Computed values

Within r²SCAN+rVV10, HgBe3O4 (space group Cm) is found to have a volume of 9.5 Å³ per atom.
Within hybrid DFT (HSE06), Li9Ca2AlNF13 (space group I4mm) is found to have a theoretical band gap of 4.01 eV.